interstitial Ga near the interface of amorphous HfO2 on amorphous InGaZn4O7 (0.1 Å into the amorphous HfO2 from interface 2, bonded to 5 O at charge +3, bonded to 5 O at charge +1) was studied in HSE06 (remark: one site in one model; a metastable level; this method missed its lab check; includes rebonding), where its vertical defect level above the valence band edge of amorphous InGaZn4O7, charge state +1 to +2 equals 1.55 eV, its structural relaxation energy after vertical charging, q = +1 to q = +2 equals 0.56 eV and its ΔQ = (Σ mi ΔR_i²)^½ between charge states +2 and +1 equals 15.4 amu^½ Å.
Within HSE06, interstitial-type Ga defect near the boundary of non-crystalline Al2O3 on non-crystalline InGaZn4O7 (on the amorphous Al2O3 side of interface 1 at 0.2 Å, 4 O neighbours in the +3 state and 3 O + 2 Zn in the +1 state) (remark: one site in one model; a metastable level; this method missed its lab check; includes rebonding) is found to have a vertical defect level above the valence band edge of amorphous InGaZn4O7, charge state +1 to +2 of 0.70 eV, a structural relaxation energy after vertical charging, q = +1 to q = +2 of 1.30 eV and a ΔQ = (Σ mi ΔR_i²)^½ between charge states +2 and +1 of 6.4 amu^½ Å.